Calculated properties

Q: What does r²SCAN give for the recoil ejection of H from the surface of Si(100)-(2×1) surface with all dimers doubly occupied by H (one per dimer atom) (kick 25° from the outward normal at a random open azimuth to the H atom, which has 1 H-Si bond to the surface and is outermost, 1.18 nm² cell at 0 K)?
A: The d(H–Si) for the bond to the surface before the kick is 1.49 Å and the pre-kick Bader charge of the kicked H is -0.61 e.

Q: What does r²SCAN give for the H interstitial paired with a substitutional Al impurity at the In site in bixbyite In2O3 in #206 (charge +1, C1 symmetry, local vibrational mode: the 4th highest of 4, in a phonon gap) (remark: its lab check passed, but had no case like this)?
A: The harmonic wavenumber is 282 cm-1.

Q: What does ωB97M-V//ωB97X-D3(BJ) give for the gas-phase dissociation TaF5(OMe2)⁺ (in loosely held pieces) → TaF5⁺ + Me2O (remark: not checked against measurements)?
A: The 0 K dissociation energy is 3.96 eV.

Q: What does transition-state theory on HSE06-D3(BJ)//r2SCAN+rVV10 give for (cyclopentadienyl)tris(dimethylamido)hafnium adsorbed on a full inhibitor layer of trimethoxy(propyl)silane (bound by Si(nPr)(OMe)3 + H* → SiC5H13O2* + CH4O; 2.8 per nm²), less one molecule per cell, on amorphous SiO2 with 4.1×10¹⁴ OH/cm² (1.45 nm² cell) (remark: not checked against measurements; one patch of a glass that a learned potential made; the adsorbed precursor has a lower state, perhaps behind a barrier; the slab has a lower form; with estimated vibrations)?
A: The Arrhenius activation energy for molecular desorption (250 °C) is 0.84 eV, the log10 of the molecular desorption rate constant in s⁻¹ at 150 °C is 9.0, the log10 of the molecular desorption rate constant in s⁻¹ at 250 °C is 11.0 and the log10 of the molecular desorption rate constant in s⁻¹ at 350 °C is 12.3.

Q: What does LC-ωPBE-D3(BJ)/SMD//B3LYP-D4 give for the hydrolysis in liquid water of the Si–C linkage of a Si(CH3)3-CH3 cluster representing a low-dielectric-constant organosilicate (3 further explicit waters, in pure water, dissociative path) (remark: this method missed its lab check; the change with temperature is unreliable)?
A: The per-bond log10 TST rate (rate in s⁻¹) in water alone at T = 80 °C is -20.6 and the per-bond log10 TST rate (rate in s⁻¹) in water alone at T = 160 °C is -15.6.

Q: What does HSE06 give for a Ti vacancy in rutile TiO2 in #136 (charge -3, spin 1/2, about C1 symmetry, nucleus: O with 3 Ti at 1.94 to 2.00 Å, 2.45 Å from the atom with the most spin) (remark: this charge is never the stable one)?
A: The PAW-sphere p spin population of the atom is 0.094 electrons.

Task: estimate the r²SCAN result for P substituting for Co at the coincidence interface of Si-terminated CoSi2(111) with Ru(0001) (one solute atom per 0.86 nm², matched at 7:13 surface cells, rotated by 5.2°, Ru strained by 2% and 2%) (remark: this method missed its lab check; an idealized interface, with no sites tried inside the Ru; the conductor would break within itself first).
Answer: free-surface minus interface segregation energy per solute atom (Rice-Wang, negative = embrittling), with the solute on the CoSi2 fracture surface -1.10 eV and solute-induced change in the work of separation per unit area, with the solute left on the CoSi2 fracture surface -0.21 J/m^2

Q: What does HSE06 give for Sc:ZrO2, tetragonal P42/nmc, 6.25% cation-site substitution with 1.56% compensating and 1.56% additional uncompensated O-site vacancies (stress-free, one quasi-random Zr30Sc2O62 cell) (remark: not checked against measurements)?
A: The shortest pseudocubic lattice parameter is 5.070 Å, the median of the three pseudocubic lattice parameters is 5.070 Å and the max(apc, bpc, cpc) is 5.176 Å.

Task: estimate the PBEsol on r2SCAN+rVV10 geometries result for bulk cubic (Fm-3m) HfO2 (remark: not checked against measurements).
Answer: E − E(bulk monoclinic P21/c) 203.4 meV per cation

Task: estimate the r2SCAN with semicore states result for an O atom (bonded to 2 In, 1 Ga and 1 Zn at 1.92 to 2.29 Å) in low-density non-crystalline InGaZnO4 (mass density 4.75 g/cm³) (defect-free, quenched sample 1) (remark: such values missed their lab check; a learned potential made the glass).
Answer: ¹⁷O quadrupolar coupling constant C_Q -2.23 MHz

Task: estimate the r2SCAN on HSE06 geometries result for interstitial C paired with a substitutional B impurity at the C site in 4H-SiC (4H polytype, charge 0, spin 1/2, on the quasi-cubic site of C, about Cs symmetry, nucleus: C with 4 Si at 1.88 to 1.91 Å, 2.99 Å from the atom with the most spin) (remark: this charge is never the stable one).
Answer: N↑ − N↓ in the atom's Voronoi cell 0.009 electrons

Task: estimate the r²SCAN result for interstitial F next to interstitial F in wurtzite GaN in P63mc (charge -2, atom: F with 5 Ga at 1.91 to 2.45 Å, 4 N at 2.42 to 2.46 Å and 1 F at 2.46 Å, part of the defect).
Answer: net Bader charge on F in the ground state -0.84 e

Task: estimate the r2SCAN+rVV10//rev-vdW-DF2 result for the reaction H2O* + O* → 2 OH* on Si-terminated PtSi(011) (axes b < a < c) (remark: not checked against measurements; the surface itself rearranges).
Answer: surface reaction energy ΔE, each adsorbate in its own cell -2.17 eV

Task: estimate the transition-state theory on ωB97M-V//r2SCAN+rVV10 result for the reaction Ru(tmm)(CO)3 → Ru(tmm)(CO)2* + CO (Ru(tmm)(CO)3 = tricarbonyl(trimethylenemethane)ruthenium) at a full inhibitor layer of butylphosphonic acid (bound by BuPO3H2 + OH* → PC4H10O3* + H2O; 4.5 per nm²), less one molecule per cell, on hydroxylated ZrO2(-111) in the monoclinic phase, with 4.5 bridging OH/nm² (1.33 nm² cell, gas at 10 Pa) (remark: not checked against measurements; a surface atom is drawn up, over an unknown barrier; from a constrained structure, not a true saddle; the final products' energy is unknown; the reference layer relaxed to a lower form; with estimated vibrations).
Answer: lg(r_net / s⁻¹) per site, competing pathways excluded, T = 150 °C -67.4, lg(r_net / s⁻¹) per site, competing pathways excluded, T = 250 °C -54.7 and lg(r_net / s⁻¹) per site, competing pathways excluded, T = 350 °C -46.0

Q: What does PBEsol ΔSCF on r2SCAN+rVV10 geometries give for an O atom (in C5MoO5; bonded to C, and to 2 W of the surface) of the adsorbed product of the step Mo(CO)6 → Mo(CO)5* + CO* on clean (110) surface of tungsten (coverage 0.88 per nm²) (remark: its lab check passed, but had no case like this; the product may have lower forms)?
A: The O 1s binding energy (referenced to the Fermi level, calibrated to one measured line) is 531.64 eV.

Q: What does ωB97M-V//ωB97X-D3(BJ) give for gaseous PH2(NHMe) (name: (methylamino)phosphine) (remark: not checked against measurements)?
A: The vertical ionization potential is 9.34 eV and the adiabatic IE is 8.22 eV.

Q: What does r²SCAN give for Al substituting for Ni at the coincidence interface of NiAl(110) with Ru(0001) (one antisite atom per 0.93 nm², matched at 8:15 surface cells, rotated by 30°, Ru strained by -0.2% and -2.2%) (remark: this method missed its lab check; an idealized interface, with no sites tried inside the Ru; the conductor would break within itself first)?
A: The ΔW_sep per antisite (Rice–Wang), antisite on the NiAl fracture surface, negative if embrittling is 0.24 eV and the antisite-induced change in the work of separation per area, NiAl fracture surface is 0.04 J/m^2.

Task: estimate the scalar-relativistic r2SCAN result for an isolated system of one neutral nitrogen atom and one neutral iridium atom (lowest electronic state found, relative to the separate atoms) (remark: not checked against measurements).
Answer: energy relative to the separated atoms at R = 0.5 Å 811.4 eV, energy relative to the separated atoms at R = 0.6 Å 445.0 eV and energy relative to the separated atoms at R = 0.7 Å 245.0 eV

Q: What does r2SCAN-D4/SMD//B3LYP-D4 with no outer waters give for the aqueous conversion of [TiO(H3SiO4)2(H2O)3] (distorted octahedral, singlet, ligand bound by 2 O, protonated at O ×6) to [Ti(H3SiO4)2(OH)2(H2O)] (trigonal bipyramidal, singlet, ligand bound by 2 O, protonated at O ×6) (balanced by liquid water; ligand, in any protonation state: silicate) (remark: not checked against measurements)?
A: The ΔG⦵ at 25 °C is -17.3 kJ/mol.

Task: estimate the PBEsol on rescaled RPBE geometries result for the C interstitial in cubic Fe in #229 (ferromagnetic, most stable site, C next to 6 Fe, C taken from diamond) (remark: the same calculation in RPBE missed its lab check on heats of solution).
Answer: E_sol (no ZPE) 0.82 eV

Task: estimate the PBEsol result for (Mg, Zr)-codoped w-AlN with Mg on 8.33% and Zr on 8.33% of cation sites (stress-free, one quasi-random Al40Mg4Zr4N48 cell) (remark: the same calculation in HSE06 missed its lab check).
Answer: computed E_gap (counting any defect levels) 2.52 eV

Task: estimate the ωB97M(2)//PBE0-D3(BJ) result for the gas-phase reaction BH2N(C(CH3)(NCH3))(CH3) → BH2N(C(CH3)(N))(CH3) + CH3 (remark: not checked against measurements).
Answer: ΔrH(298 K) 319.0 kJ/mol

Q: What does a collision-limit estimate on r2SCAN-D4//PBE0-D3(BJ) give for the gas-phase reaction ZnCl2(AsH3) → ZnCl2 + AsH3 (remark: not checked against measurements)?
A: The upper bound on log10(k∞/s⁻¹) at 200 °C is 11.6, the upper bound on log10(k∞/s⁻¹) at 300 °C is 12.2 and the upper bound on log10(k∞/s⁻¹) at 400 °C is 12.6.

Task: estimate the r2SCAN on r2SCAN+rVV10 geometries result for a Cl atom (bonded to 3 Ru of the surface) of reacted HfCp2Cl2 (split into C10H10ClHf (on Ru) and Cl (on Ru)) on clean (0001) surface of ruthenium (coverage 0.99 per nm²) (remark: other products may be lower).
Answer: net Bader charge of the chlorine atom in the ground state -0.53 e, final-state partial charge on Cl from Bader analysis, including the charge of the core hole -0.06 e and extra electrons in the adsorbate's Bader volumes with the core hole relative to the ground state (overestimate of charge transfer) 0.61